Ba8Sr7Hg(O2)16 [P1] by r²SCAN -> ion-clamped dielectric constant (r²SCAN) 3.41
KSrPO4 (potassium strontium phosphate) [Pnma, no. 62], (111) slab by r²SCAN -> surface energy 0.69 J m⁻²
CsAgPaSbSe2 [Cmcm] by r²SCAN -> theoretical band gap 0.35 eV
Hf2AsN2 [C2/m, no. 12] by HSEsol -> volume 17.1 Å3/atom
ZnGeP2 [P-4m2] by HSE -> theoretical smallest direct gap 1.12 eV [experiment: ZnGeP2 (I-42d): smallest direct gap 2.34 eV (300 K, reflectance spectra)]
Sr3Ir [Cmcm, no. 63] by rev-vdW-DF2 -> magnetization M 0.00 μB/atom
SrLuMgGa2S6F [P312, no. 149] by an estimate of Ce³⁺'s light (r2SCAN+U ΔSCF and a learned potential's force constants) -> estimated Ce³⁺ Stokes shift 0.27 eV, predicted full width at half maximum of each of the two Ce³⁺ emission sub-bands at 300 K 207 meV
PtIn [C2/m, no. 12] by r²SCAN -> ΔE_f -0.57 eV/atom
TeO2 (tellurium dioxide) [I4_1/a, no. 88] by HSE -> theoretical band gap 3.50 eV [experiment: TeO2 (amorphous): optical gap 3.79 eV (bulk glass)]
Na3Cu(NO3)4 [R-3, no. 148], (0001) slab by r2SCAN+U+rVV10 -> surface energy 0.33 J m⁻²
ordered Ba0.5Sr2.5VO8As [P-1, no. 2], (010) slab by band alignment (HSE06, as a correction to r2SCAN) (remark: about 1.5 eV more on a face of like energy) -> HSE06 limiting barrier height from GaN at the most stable surface -0.68 eV
Cs16Ag7Bi8GaCl48 [Fm-3m, no. 225], (110) slab by r²SCAN -> surface energy 0.19 J m⁻²
OsSi2P4 [Pc, no. 7] by SCAN -> theoretical band gap 1.06 eV
CaYCoRuSi2 [P-4m2, no. 115] by r²SCAN -> density 5.14 g cm⁻³, energy relative to competing phases 42 meV atom⁻¹, cohesive energy of the solid 5.11 eV/atom, N(E_F) 0.54 per eV per atom
HfSn2O6 [P42/mnm] by r²SCAN -> modulus of elasticity in shear 101 GPa, Young's modulus E 262 GPa
SrCdGe [Pnma] by r2SCAN+rVV10 -> volume 25.2 Å3/atom
KNb13O33 [P1, no. 1] by HSE -> theoretical smallest direct gap 3.68 eV
CeHf2N4 [Cmcm, no. 63] by r²SCAN -> density 10.19 g cm⁻³, cohesive energy of the solid 6.95 eV/atom, N(E_F) 0.013 per eV per atom
BaLu2Se4 [Pnma, no. 62] by r²SCAN -> ion-clamped dielectric constant (r²SCAN) 6.23
La5Bi2O12 [C2/m, no. 12] by r2SCAN+rVV10 -> density 6.91 g cm⁻³, energy relative to competing phases 87 meV atom⁻¹, cohesive energy of the solid 6.03 eV/atom, N(E_F) 0.12 per eV per atom
ZrNbN2 [P4/nmm, no. 129], (001) slab by r²SCAN -> surface energy 1.32 J m⁻²
Sn2O3 (tin sesquioxide) [Pca2_1, no. 29] by the study of doping limits (r2SCAN+rVV10, against HSE06's band edges) -> p-type doping limit above the VBM -0.01 eV, CBM energy minus n-type Fermi-level pinning energy -0.10 eV, doping limit (lesser of n-type and p-type) -0.10 eV
Ga2SiSe [Pna21], (210) surface by r²SCAN (remark: may be polar) -> surface energy 0.67 J m⁻²
Bi16NiPtTi14O56 [C2, no. 5] by r²SCAN -> largest atom-resolved magnetic moment 0.89 μ_B, magnetic polarization J 0.02 T